First-principles data

HfSiO4 in I41/amd, N on O's site, charge +2, spin 1/2, about C1 symmetry, nucleus: O with 1 Si at 1.60 Å and 2 Hf at 2.14 to 2.33 Å, 2.48 Å from the atom with the most spin by HSE06 hybrid DFT (remark: a lower, rearranged state exists) -> ¹⁷O hyperfine coupling (Axx + Ayy + Azz)/3 -7.32 MHz, anisotropic ¹⁷O hyperfine coupling constant b (A∥ = a + 2b) -9.17 MHz, ¹⁷O nuclear quadrupole coupling e²Qq/h -2.95 MHz, quadrupolar asymmetry parameter ηQ 0.77, spin density integrated over the atom's Voronoi cell 0.051 electrons, s contribution to the site's PAW-sphere spin magnetisation 0.001 electrons